Neutral O in an interstitial position (O(i)) in Ge2Si (P3m1, no. 156) (36-atom supercell) was studied in RPBE, where its calculated gap between filled and empty levels equals 0.000 eV. Bi2SbTe3 (P3m1, no. 156) was studied in r²SCAN+D3(BJ), where its calculated gap between filled and empty levels equals 0.126 eV. In3As2Sb (Cm, no. 8) was studied in PBE, where its calculated gap between filled and empty levels equals 0.016 eV. The neutral S vacancy (VS) (next to 2 Sn) in SnSiS4 (P-4m2, no. 115) (24-atom supercell) was studied in PBE+D3(BJ), where its calculated gap between filled and empty levels equals 0.000 eV. Neutral antisite Ge on the Sn sublattice (GeSn) (site 2 of 2) in Si2SnGe (Pmm2, no. 25) (24-atom supercell) was studied in LDA, where its calculated gap between filled and empty levels equals 0.051 eV. Within PBE, the neutral As vacancy (VAs) (site 5 of 5) in In3Al3PAs5 (Pmm2, no. 25) (24-atom supercell) is found to have a calculated gap between filled and empty levels of 0.000 eV. A Bi-on-Sn substitution (BiSn) in K2SnAs2 (C2/c, no. 15) (on 1 of 6 sublattice sites) was studied in HSE06, where its calculated gap between filled and empty levels equals 0.605 eV, its net spin moment of the cell equals 1 μB and its largest spin moment on one atom equals 0.102 μB. Within PBE, neutral antisite P on the N sublattice (PN) in Al2NP (P3m1, no. 156) (72-atom supercell) is found to have a calculated gap between filled and empty levels of 0.000 eV. Within PBEsol+D3, Cl substituting for Te (site 3 of 3) in a sheet of Sb4Se3Te3 (1 in 6) is found to have a calculated gap between filled and empty levels of 0.000 eV. Se substituting for I (next to 2 I) in SbI3Cl8 (P-1) (8.33% Se) was studied in HSE06@PBE, where its calculated gap between filled and empty levels equals 0.780 eV, its net spin moment of the cell equals 1 μB and its largest spin moment on one atom equals 0.153 μB. In substituting for Si (site 2 of 2) in SiGe (P63mc) (1 in 16) was studied in WC, where its calculated gap between filled and empty levels equals 0.000 eV. Within PBE, a B-on-Si substitution (BSi) (next to 3 Ge and 1 Si) in GeSi3 (R3m, no. 160) (biaxially strained by +4.5% in the (0001) plane ({111} in cubic notation), substituted fraction 1/21) is found to have a calculated gap between filled and empty levels of 0.000 eV. The neutral Sb vacancy (VSb) (site 1 of 2) in In5P2AsSb2 (P1, no. 1) (30-atom supercell) was studied in PBE+D3, where its calculated gap between filled and empty levels equals 0.000 eV. Within BLYP+D3, a Sb-on-Se substitution (SbSe) (site 4 of 4) in Ga2SeS (P3m1, no. 156) (on 1 of 12 sublattice sites) is found to have a calculated gap between filled and empty levels of 0.000 eV. Within HSE06, a B-on-Ge substitution (BGe) in Ge2As2Te5 (P-3m1, no. 164) (on 1 of 8 sublattice sites) (remark: doubtful: the step to a band edge, which was taken from another method's bands, may not hold here) is found to have a calculated gap between filled and empty levels of 0.000 eV. Within HSE06, a neutral O vacancy (next to 1 Hf and 1 Ti) in Pb2HfTiO6 (Cm) (30-atom cell) is found to have a calculated gap between filled and empty levels of 1.714 eV. Within PBE+D3(BJ), a N-on-S substitution (NS) (next to 3 W) in WMoS2Se2 (P3m1, no. 156) (on 1 of 8 sublattice sites) is found to have a calculated gap between filled and empty levels of 0.000 eV. Within rev-vdW-DF2, neutral antisite S on the Ni sublattice (SNi) in NiPS3 (C2/m, no. 12) (30-atom supercell) is found to have a calculated gap between filled and empty levels of 0.000 eV. The neutral Zr vacancy (VZr) in Zr2GeSiS2 (P-4m2, no. 115) (24-atom supercell) was studied in PBEsol, where its calculated gap between filled and empty levels equals 0.000 eV. A Sb-on-Ge substitution (SbGe) (4-fold site) in Sn3Ge3N8 (Imm2, no. 44) (on 1 of 6 sublattice sites) was studied in PBEsol, where its calculated gap between filled and empty levels equals 0.000 eV. A Sn-on-Ga substitution (SnGa) (site 4 of 4) in Ga4Te2SeS (P3m1, no. 156) (doped with 25% tin) was studied in PBE+D3(BJ), where its calculated gap between filled and empty levels equals 0.000 eV. Within PBEsol, the neutral Sn vacancy (VSn) (next to 3 Ge and 1 Sn) in Sn3Ge5 (P3m1, no. 156) (32-atom supercell) is found to have a calculated gap between filled and empty levels of 0.000 eV. A La-on-Y substitution (LaY) in YScAuGa (P-43m, no. 215) (on 1 of 8 sublattice sites) was studied in PBEsol, where its calculated gap between filled and empty levels equals 0.000 eV. A P-on-Si substitution (PSi) (site 3 of 3) in Ge5Si3 (P3m1, no. 156) (on 1 of 12 sublattice sites) was studied in PBE, where its calculated gap between filled and empty levels equals 0.000 eV. Within PBEsol, the neutral N vacancy (VN) (site 2 of 4) in InAl3N4 (P3m1, no. 156) (32-atom supercell) is found to have a calculated gap between filled and empty levels of 0.000 eV. A S-on-P substitution (SP) (next to 4 Al) in InAlPSb (P-4m2, no. 115) (on 1 of 8 sublattice sites) was studied in PBEsol, where its calculated gap between filled and empty levels equals 0.000 eV. Neutral antisite Zr on the Ti sublattice (ZrTi) in ZrTiS4 (P-3m1, no. 164) (24-atom supercell) was studied in vdW-DF-C09, where its calculated gap between filled and empty levels equals 0.033 eV. Li2GaAlGe2 (R3m, no. 160) was studied in PBE, where its calculated gap between filled and empty levels equals 0.058 eV. A neutral Al interstitial (Al(i)) in Al3As2Sb (P3m1, no. 156) (24-atom supercell) was studied in PBE, where its calculated gap between filled and empty levels equals 0.000 eV. Within PBE+D3, a neutral In-on-As antisite (next to 3 Ga and 1 In) in InGaAs2 (P3m1) (36-atom cell) is found to have a calculated gap between filled and empty levels of 0.000 eV.